{"compound": "rock-salt PbSe", "space_group": "Fm-3m", "system": "(110) surface, 8.7 Å film", "method": "GGA-PBE", "mean NN distance [Å]": 2.883, "slab thickness d between the centres of the outermost atoms [Å]": 6.473, "minimum atomic pair distance r_min [Å]": 2.876}
{"compound": "Hg5Se2Te3", "space_group": "R3m", "system": "(11-20) surface, 9.0 Å film", "method": "GGA-PBEsol", "mean NN distance [Å]": 2.671, "slab thickness d between the centres of the outermost atoms [Å]": 7.563, "minimum atomic pair distance r_min [Å]": 2.594}
{"compound": "orthorhombic Ti₂N₂ClBr", "space_group": "Pmm2, No. 25", "system": "sheet, 3 monolayers", "method": "PBE+D3(BJ)", "mean NN distance [Å]": 2.173, "height difference Δz between the highest and lowest atoms [Å]": 21.36, "average interlayer distance d [Å]": 8.010}
{"compound": "rhombohedral NaMoSO(112̄0)", "space_group": "R3m, No. 160", "system": "4.6 Å thin film", "method": "GGA-PBEsol", "mean NN distance [Å]": 2.144, "slab thickness d between the centres of the outermost atoms [Å]": 4.358, "minimum atomic pair distance r_min [Å]": 1.909}
{"compound": "orthorhombic VW(010)", "space_group": "Cmmm, No. 65", "system": "8.8 Å thin film", "method": "GGA-PBEsol", "mean NN distance [Å]": 2.606, "slab thickness d between the centres of the outermost atoms [Å]": 6.533, "minimum atomic pair distance r_min [Å]": 2.585}
{"compound": "face-centered cubic elemental rhodium(001)", "system": "7.7 Å thin film", "method": "GGA-PBE", "mean NN distance [Å]": 2.657, "slab thickness d between the centres of the outermost atoms [Å]": 5.621, "minimum atomic pair distance r_min [Å]": 2.657}
{"compound": "zincblende boron monophosphide(110)", "space_group": "F4̄3m, No. 216", "system": "6.4 Å thin film", "method": "GGA-PBEsol", "mean NN distance [Å]": 1.909, "slab thickness d between the centres of the outermost atoms [Å]": 5.081, "minimum atomic pair distance r_min [Å]": 1.888}
{"compound": "monoclinic arsenious sulfide", "space_group": "P2₁/c, No. 14", "system": "sheet, 2 monolayers", "method": "PBE+D3(BJ)", "mean NN distance [Å]": 2.286, "height difference Δz between the highest and lowest atoms [Å]": 7.577, "average interlayer distance d [Å]": 4.736}
{"compound": "ilmenite nickel titanium trioxide(0001)", "system": "9.0 Å thin film", "method": "GGA-PBEsol", "mean NN distance [Å]": 1.874, "slab thickness d between the centres of the outermost atoms [Å]": 6.872, "minimum atomic pair distance r_min [Å]": 1.798}
{"compound": "hexagonal BaAgAs(112̄0)", "space_group": "P6₃/mmc, No. 194", "system": "6.8 Å thin film", "method": "r²SCAN", "mean NN distance [Å]": 2.808, "slab thickness d between the centres of the outermost atoms [Å]": 4.795, "minimum atomic pair distance r_min [Å]": 2.544}
{"compound": "tetragonal molybdenum monoarsenide(110)", "space_group": "I4₁md, No. 109", "system": "5.9 Å thin film", "method": "GGA-PBEsol", "mean NN distance [Å]": 2.494, "slab thickness d between the centres of the outermost atoms [Å]": 4.788, "minimum atomic pair distance r_min [Å]": 2.433}
{"compound": "rhombohedral MgZnO₂(112̄0)", "space_group": "R3̄m, No. 166", "system": "9.1 Å thin film", "method": "GGA-PBE", "mean NN distance [Å]": 2.052, "slab thickness d between the centres of the outermost atoms [Å]": 7.524, "minimum atomic pair distance r_min [Å]": 2.000}
{"compound": "orthorhombic Si₂CGe(100)", "space_group": "Pmn2₁, No. 31", "system": "4.9 Å thin film", "method": "GGA-PBEsol", "mean NN distance [Å]": 2.000, "slab thickness d between the centres of the outermost atoms [Å]": 4.491, "minimum atomic pair distance r_min [Å]": 1.812}
{"compound": "wurtzite InSb", "space_group": "P63mc", "system": "(11-20) surface, 4.7 Å film", "method": "r²SCAN", "mean NN distance [Å]": 2.788, "slab thickness d between the centres of the outermost atoms [Å]": 2.912, "minimum atomic pair distance r_min [Å]": 2.788}
{"compound": "monoclinic Pb₃Cd₂Se₅(010)", "space_group": "C2/m, No. 12", "system": "6.0 Å thin film", "method": "r²SCAN", "mean NN distance [Å]": 2.769, "slab thickness d between the centres of the outermost atoms [Å]": 3.490, "minimum atomic pair distance r_min [Å]": 2.728}
{"compound": "tetragonal Y₂BiO₂(100)", "space_group": "I4/mmm, No. 139", "system": "5.8 Å thin film", "method": "GGA-PBE", "mean NN distance [Å]": 2.357, "slab thickness d between the centres of the outermost atoms [Å]": 4.014, "minimum atomic pair distance r_min [Å]": 2.121}